DFT results

Mg2Ni2Ta2O9 in P3c1; r2SCAN+U; density: 6.96 g/cm3; signed distance to the hull of all other phases (positive above): 15 meV per atom